Compound; Symmetry; System; Theory; Remark; Result
monoclinic β-Ga2O3 (C2/m) with 2.78% of the O atoms replaced by Br (1.6×10²¹ cm⁻³); -; periodic array of neutral dopants, site beside 3 Ga (1 of them tetrahedral), at the undoped r2SCAN lattice, no spin-orbit coupling; HSE06 on r2SCAN geometries; "not checked against measurements; forms that distort the whole host were lower"; "v_doped/v_undoped (band velocity at the Fermi surface, supercell folding corrected) 1.03; fraction of spectral weight remaining in the unfolded band at the Fermi surface (FS) 93 %; Br-projected weight of the band at EF 1.5 %; fraction of the band on the replaced host atom prior to doping, at the Fermi surface 1.5 %"
clean Rh(111); -; "Cl atom (bonded to Al, and to Rh of the surface; one of 2 alike) of intact adsorbed AlCl3, coverage 1.01 per nm²"; RPBE ΔSCF on r2SCAN+rVV10 geometries; "its lab check passed, but had no case like this; at best metastable, as a reacted form is lower"; Fermi-referenced Cl 2p3/2 XPS binding energy calibrated to a single measured peak 198.54 eV
[Mn(H2O)6]3+ in water; -; octahedral, quintet; ωB97M-V/SMD//B3LYP-D4 with 12 explicit outer waters; -; mean net charge of the outer water shell from IAO population analysis 1.02 e
m-HfO2; -; substitutional Fe impurity at the Hf site (Fe(Hf)), charge -1, spin 5/2, about C1 symmetry, nucleus: Hf with 7 O at 2.02 to 2.26 Å, 3.81 Å from the atom with the most spin; DD-PBE0 on HSE06 geometries; "hardly checked against measurements for such a metal; the isotropic part lacks core polarization"; "isotropic component of the ¹⁷⁷Hf hyperfine tensor 4.68 MHz; dipolar ¹⁷⁷Hf hyperfine coupling constant T (A∥ = a_iso + 2T) 0.34 MHz"
reaction TaH3Cp2* → TaH2Cp2* + H* on Si-terminated TaSi2(10-12); -; -; r2SCAN+rVV10//rev-vdW-DF2; "the same calculation in rev-vdW-DF2 missed its lab check; it probably has a faster way to split"; "barrier height from the adsorbed reactant to the transition state 0.24 eV; apparent activation energy relative to the gas-phase reactant -1.30 eV"
CsCl-type RuSi(110) / N-terminated rock-salt TiN(111) (7 atomic planes) / CsCl-type RuSi(110) junction; -; listed from the bottom up, matched at 7:11:7 surface cells, strained by up to 2.6%, each crystal's close-packed rows turned from the last one's by 17° then 17°; r2SCAN; an idealized interface; "net Bader charge per unit area of the lower RuSi 7.2 e/nm²; Q_Bader/A of the TiN -14.1 e/nm²; Bader net charge per unit area, upper RuSi 6.9 e/nm²"
monoclinic ZrO2; P21/c; S on O's site, on the O site with 3 Zr neighbours at a mean 2.09 Å, net spin 0 μB at charge +6 and 1 μB at charge +5, in a metastable form at charge +5; r2SCAN; "it has rearranged away from the named sites; one charge is never the lowest (negative U); an unsure charge correction; such values missed their lab check"; "Franck–Condon shift dFC in charge state +6, from the geometry of charge state +5 0.84 eV; Huang–Rhys factor S for relaxation in charge state +6 from the geometry of charge state +5 17; ħΩ (charge +6, +6/+5 configuration coordinate) 41 meV; ħΩ (charge +5, +6/+5 configuration coordinate) 36 meV"
bixbyite In2O3; Ia-3; substitutional Mg impurity at the In site (Mg(In)), charge +1, spin 1, on the In site with 6 O at a mean 2.19 Å, about C1 symmetry, nucleus: In with 5 O at 2.08 to 2.20 Å, 2.53 Å from the atom with the most spin; PBEsol on HSE06 geometries; a lower, rearranged state exists; "CQ(¹¹⁵In) -120 MHz; Voronoi spin population of the atom -0.001 electrons"
adsorbate-free anatase TiO2(101); -; reaction Ti(OCH3)* + CH3OH(g) → Ti(OCH3)2* + H* (on O) at a top Ti atom (originally bonded to 5 O), 1.55 nm² cell; ωB97M-V//r2SCAN+rVV10; not checked against measurements; reaction energy ΔE for taking up the ligand -1.27 eV
reaction ring-C6* → chain-C6* on Al-terminated θ-CuAl2(001); -; chain-C6: a chain of bare carbon atoms, ring-C6: a ring of bare carbon atoms; harmonic transition-state theory on r2SCAN+rVV10//rev-vdW-DF2; the same calculation in rev-vdW-DF2 missed its lab check on barriers; log10 of the reverse rate constant in s⁻¹ at 300 °C -7.7
freestanding MoS2 monolayer with adsorbed Cl2; -; coverage 0.72 per nm², intact; r2SCAN+rVV10; -; "net QTAIM charge of the adsorbate -0.09 e; vacuum level shift upon adsorption 0.27 eV"
amorphous InGaZnO4 quenched at 270 K/ps; -; O atom (bonded to 2 In, 1 Ga and 1 Zn at 1.94 to 2.19 Å), defect-free, quenched sample 5; r2SCAN; "such values missed their lab check; a learned potential made the glass"; "nuclear quadrupole coupling constant C_Q of ¹⁷O 0.87 MHz; η (EFG) 0.65"
hydrogenated amorphous SiC with 42 atomic percent hydrogen (simulated as Si40C44H60); -; reaction Si-CH3 + H2O → Si-OH + CH4 of one molecule with one Si-CH3 bond, at one 1.88 Å bond picked as typical, with the attacked Si bonded to 4 C, and the leaving C to 3 H and 1 Si at angles of 106°, 108° and 120° to the bond, with the molecule beside it, before it reacts; r2SCAN+rVV10; the glass is a bond-switching model; "leaving-group distance d(Si–C_lg) at the attacked Si 1.89 Å; Si···O separation of the attacked centre and the guest molecule's O 3.74 Å; r(O_mol···H_transferred) 0.97 Å; leaving C–transferred H separation 2.80 Å"
the aqueous equilibrium [Zn(C2H3O2)(H2O)5]⁺ ⇌ [Zn(C2H3O2)(OH)(H2O)3] + H2O + H⁺; -; ligand, in any protonation state: acetate; LC-ωPBE-D3(BJ)/SMD//B3LYP-D4 with no outer waters and a literature proton hydration energy; "the same calculation in ωB97M-V/SMD missed its lab check; the method's mean absolute error on like measurements is 4.1 log units"; pKa (25 °C) 9.8
β-Si3N4; P63/m; substitutional C impurity at the Si site (C(Si)), charge -2, atom: Si with 4 N at 1.72 to 1.90 Å and 1 C at 1.94 Å, 1.9 Å from the defect; HSE06 ΔSCF on r2SCAN geometries; "such values missed their lab check; the frozen core may make Si's shifts 10 to 20% too large"; Si 2p core-level shift relative to the perfect crystal -1.93 eV
gaseous VMe2⁻; -; quintet, anion of: dimethylvanadium; B2GP-PLYP-D3(BJ)//ωB97X-D3(BJ); the triplet is spin-contaminated, so the true gap may differ much; ΔE_elec(triplet − quintet) 0.18 eV